Calculated properties

- MgZnTi2O6 (space group R-3): DFT-r2SCAN first-step mass gain due to Si uptake 5.0 %
- ZnTi(BO3)2 (space group R-3): DFT-r2SCAN first-step mass gain due to Si uptake 6.1 %